{"compound": "Cu (111), bare", "system": "reaction SiH2I2 → SiH2I* + I* at a full inhibitor layer of aniline (bound by aniline → C6H6N* + ½ H2; 5.4 per nm²), less one molecule per cell,, A = 1.48 nm² per cell", "method": "r2SCAN+rVV10", "reacting Si-I distance at the transition state [Å]": 2.57, "reacting Si-Cu distance at the transition state [Å]": 2.77, "reacting I-Cu distance at the transition state [Å]": 2.71}